{"formula": "V3Ti5C2N2", "sg": "Cm", "case": "(010) face, film thickness 10.2 Å", "xc": "r2SCAN+rVV10", "density of states within about 0.2 eV of the Fermi level [states/eV per atom]": 0.552, "spin polarisation near the Fermi level [%]": 5.81}
{"formula": "SnIn2SrO6", "sg": "R-3", "xc": "r2SCAN+rVV10", "formation energy [eV/atom]": -2.15}
{"formula": "Al3CoSc2", "sg": "P6_3/mmc", "case": "(10-10) face, film thickness 13.6 Å", "xc": "DFT-r2SCAN", "mean distance to the nearest neighbour [Å]": 2.667, "distance between the film's outermost nuclei [Å]": 12.35, "shortest distance between two atoms [Å]": 2.482}
{"formula": "GaPt4Sc5", "sg": "P4/mmm", "case": "(110) face, film thickness 4.6 Å", "xc": "DFT-PBEsol", "surface energy [J/m2]": 1.36}
{"formula": "NiTiSi2", "sg": "P4/nmm", "case": "(101) face, film thickness 9.8 Å", "xc": "vdW-DF3-opt1", "remark": "doubtful: it includes the strain energy of another functional's geometry", "surface energy [J/m2]": 2.24}
{"formula": "ZnNiPd2Sc4", "sg": "R-3m", "case": "Va_Pd⁰ center, calculated in a cell of 32 atoms", "xc": "r2SCAN+rVV10", "density of states within about 0.4 eV of the Fermi level [states/eV per atom]": 0.679}
{"formula": "ordered Mg0.125Cd0.25Zn0.625O", "sg": "Pm", "xc": "AM05", "hole mass (harmonic mean over directions) [m_e]": 0.450, "energy of mixing from Mg3Zn5O8 and Cd3Zn5O8 in the Pm structure [meV/atom]": -8.621}
{"formula": "ordered Hf0.8Zr0.2Se1.6Te0.4", "sg": "Cm", "case": "sheet, 1L", "xc": "rVV10", "cleavage energy [J/m2]": 0.38}
{"formula": "NiCrSrP2", "sg": "I-4m2", "case": "(100) face, film thickness 3.8 Å", "xc": "DFT-HSE06", "calculated band gap [eV]": 0.00}
{"formula": "Ga5Cu2Ba", "sg": "Immm", "case": "(010) face, film thickness 17.7 Å", "xc": "DFT-PBEsol", "density of states within about 0.2 eV of the Fermi level [states/eV per atom]": 0.324}
{"formula": "Ga4Ni3CoY2", "sg": "P-4m2", "case": "Va_Ni⁰ center (4-fold site), pure-element reservoirs, 30-atom supercell", "xc": "PET-OMat-S (machine-learned potential)", "formation energy [eV]": 0.92}
{"formula": "Ti2ZrScP2", "sg": "I4mm", "xc": "DFT (LDA)", "density of states within about 0.4 eV of the Fermi level [states/eV per atom]": 0.747}